First-principles data

## Mg7ZnO8 (space group R-3m, No. 166), indium atom occupying a magnesium lattice site (In(Mg)) (site 2 of 4), 14.3% In doping
PBEsol results
remark: doubtful
net spin moment of the cell: 0.206 μB
largest spin moment on one atom: 0.061 μB

## Ca4PtAu (space group P4/mmm), (101) surface, 16.2 Å film
PBEsol results
surface energy: 0.50 J/m²

## KBH4 (space group P42/nmc)
r2SCAN results
formation energy: -0.45 eV per atom
measured: KBH4 (Fm-3m): formation enthalpy = -226.9 kJ/mol (single crystal, 298.15 K)

## ErCu2Si2 (space group I4/mmm)
HSE06 results
net magnetic moment: 0.50 μB per atom

## Li4SrAs2 (space group R-3m), Si substituting for As, 1 in 14
B3PW91 results
remark: doubtful
net spin moment of the cell: 1 μB
largest spin moment on one atom: 0.130 μB

## Mg3BN3 (space group P4/mmm, No. 123), (110) facet, 8.7 Å thin film
PBEsol results
ionization potential: 3.84 eV

## Fe2P2O7 (space group C2/m, No. 12)
PBEsol results
largest spin moment on one atom: 3.482 μB

## Sc2GeS (space group R-3m), (10-10) surface, 6.4 Å film
HSE06 results
density of states within about 0.2 eV of the Fermi level: 0.457 states/eV per atom